- Zr12AlGaO2 (R-3): LAK density of states within about 0.4 eV of the Fermi level 0.760 states/eV per atom
- Hf5NbFe4 (P4/mmm): r2SCAN-L density of states within about 0.2 eV of the Fermi level 0.441 states/eV per atom
- MgPt2Al (I4/mmm), (100) surface plane, 8.2 Å thick layer: PBEsol work function 4.52 eV
- PdCuZn2 (P4/mmm), In dopant on a Pd site, 1 in every 8 substituted: PBEsol (remark: doubtful) substitution energy 1.79 eV
- Ba2MgP2 (Cmc21), neutral Ba vacancy (9-fold site), 30-atom cell: HLE17 net spin moment of the cell 1.996 μB, largest spin moment on one atom 0.337 μB
- Ga3AlN4 (R3m), neutral Ga monovacancy (site 3 of 3), 32 atoms/cell: r2SCAN net spin moment of the cell 3 μB, largest spin moment on one atom 0.645 μB
- Hf5S8Se2 (P3m1), neutral Se monovacancy (site 2 of 2), 45 atoms/cell: LDA net spin moment of the cell 0.001 μB, largest spin moment on one atom 0.000 μB
- MnRhP (Pnma), (010) surface plane, 5.4 Å thick layer: r2SCAN magnetic moment 1.34 μB/atom
- MgGaAlSe3Te (P1), neutral antisite Ga on the Al sublattice, 35 atoms/cell: r2SCAN mean outward shift of the defect site's first shell of neighbours 0.019 Å, largest shift of a host atom 0.024 Å
- VMoSi, (10-10) film, about 12 Å thick (on the ordered crystal's own axes): HSE12 density of states within about 0.2 eV of the Fermi level 0.419 states/eV per atom
- YAuO (P4/nmm), (100) surface plane, 9.5 Å thick layer: r2SCAN electron affinity 3.35 eV
- Cd4ZnSSe4 (R3m), (11-20) surface plane, 4.2 Å thick layer: HSE06 theoretical band gap 2.90 eV
- perovskite YVO3 (Pnma), P dopant on an O site (5-fold site), 1 in every 24 substituted: r2SCAN+rVV10 (remark: doubtful: it includes the strain energy of another functional's geometry) substitution energy 6.94 eV
- In7GaSe4S4 (P3m1), Sb dopant on a S site (site 2 of 4), 1 in every 12 substituted: LDA theoretical gap between filled and empty levels 0.000 eV
- Ba2Pd6CuP (R-3m), (11-20) surface, 6.8 Å film: r2SCAN work function 3.34 eV
- caesium tetrafluoroaluminate (P-62m), Si dopant on an Al site, 1 in every 6 substituted: r2SCAN+D3(BJ) (remark: doubtful) net spin moment of the cell 0.333 μB, largest spin moment on one atom 0.007 μB
- LaO2 (Immm): PBEsol theoretical smallest direct gap 2.837 eV
- uranium difluoride dioxide (R-3m), ultrathin sheet, 4-layer-thick film: r2SCAN+rVV10+SOC electron affinity 6.82 eV
- Y3ScO6 (R-3), Ge dopant on a Sc site (site 1 of 2), 1 in every 4 substituted: DD-r2SCANH theoretical widest gap near the Fermi level 4.254 eV, theoretical gap between filled and empty levels 2.149 eV, net spin moment of the cell 1 μB, largest spin moment on one atom 0.306 μB
- Pb8S5Se3 (P2/m), Te substituting for Se (site 1 of 2), 1 in 6: PBEsol substitution energy 0.57 eV
- bcc elemental iron (Im-3m), substitutional W impurity, 1 in every 32 substituted: r2SCAN density of states within about 0.4 eV of the Fermi level 0.725 states/eV per atom, spin polarisation near the Fermi level -47.71 %, net spin moment of the cell 77.99 μB, largest spin moment on one atom 2.783 μB
- YZnGa (P63mc), Cu dopant on a Zn site, 1 in every 8 substituted: HSE06 density of states within about 0.4 eV of the Fermi level 0.234 states/eV per atom
- NaSrAs (F-43m): MACE-MPA-0 (machine-learned potential) longitudinal speed of sound in a polycrystal 4.002 km/s, transverse speed of sound in a polycrystal 2.234 km/s, elastic Debye temperature 236.8 K
- Cs2AuBr7 (I4/mmm), (100) surface, 15.9 Å film: HSE06 electron affinity 4.85 eV
- HfSn2S6, Bi substituting for Sn in a sheet, 1 in 8: r2SCAN+rVV10 (remark: doubtful) net spin moment of the cell 0.498 μB, largest spin moment on one atom 0.045 μB
- Ti2RuAu (P4/mmm), Zr dopant on a Ti site, 1 in every 16 substituted: HSE06 (remark: doubtful: the cells may differ in a second way, such as a distortion that only some of them made, so their differences needn't come from the stated change) substitution energy -0.10 eV
- CdZn4S2Se3 (R3m): Stillinger-Weber (force field) bulk modulus 71 GPa
- Ag2In5Sn (Cm), (010) surface plane, 6.4 Å thick layer: HSEsol (remark: doubtful: it includes the strain energy of another functional's geometry) surface energy 0.41 J/m2
- PdAg3 (P63/mmc), (10-11) surface plane, 10.1 Å thick layer: PBEsol surface energy 1.33 J/m2
- Y3PdAg2 (P4/mmm), (110) surface plane, 7.5 Å thick layer: optB88-vdW work function 3.50 eV
- TaSn3Te4S2Se2 (Pm): r2SCAN+rVV10 mean distance from S to its nearest neighbour 2.524 Å, mean distance from Te to its nearest neighbour 2.850 Å
- SrMgAgAl2 (Imm2), neutral antisite Mg on the Sr sublattice, 25-atom simulation cell, with respect to the elemental phases: mBEEF (remark: doubtful: it includes the strain energy of another functional's geometry) formation energy 1.76 eV